DFT results

formula & space group & theory & volume per atom [Å3/atom] \\
\hline
CdZrN$_{2}$ & R-3m & GGA-PBEsol & 12.6 \\
SnGeS4 & Pc & r²SCAN & 26.2 \\
V3Cu & Cmmm & MS-B86bl & 12.9 \\
HfIrCu$_{2}$ & P4/mmm & GGA-PBEsol & 14.3 \\
orthorhombic ScMgLa2 & Pmm2 & PET-OMat-S (machine-learned potential) & 29.9 \\
AsP$_{5}$ & Cm & HSE06+D3(BJ) & 18.5 \\
Al$_{3}$PAs$_{2}$ & P3m1 & GGA-PBEsol & 22.0 \\
CaAl$_{2}$Se$_{4}$ & I422 & PET-OMAD-S (machine-learned potential) & 24.3 \\
ScAgS$_{2}$ & C2 & vdW-DF3-opt1 & 19.1 \\
HgSbP & P3m1 & GGA-PBEsol & 23.2 \\
hexagonal Rb2AgCuTe2 & P-6m2 & PBEsol+D3(BJ) & 29.3 \\
tin carbide (SnC) & P4$_{2}$/mnm & GGA-PBEsol & 16.6 \\